Simulation summary

Ti₂CAs (No. 166); HSE03; density of states within about 0.2 eV of the Fermi level 0.486 states/eV per atom; mean Fermi velocity 4.333 10⁵ m/s
Ba₂ZrTiS₆ (No. 225); MACE-MPA-0 (machine-learned potential); shear modulus (Hill average) 33.35 GPa; Young's modulus (Hill average) 85.08 GPa; elastic constant C11 116.9 GPa; elastic constant C12 36.29 GPa; elastic constant C44 29.39 GPa; Poisson's ratio (Hill average) 0.276
In₇P₂As₂Sb₃ (No. 160), uniaxial strain ε = +1.2% along [0001]; r2SCAN; lowest optical phonon at the zone centre (negative if imaginary) 22.97 cm⁻¹
Sr₂AuP (No. 166); PBEsol+D3 (remark: doubtful: it relaxed to a cell whose proportions differ from the given one's by over 8%); bulk modulus 28 GPa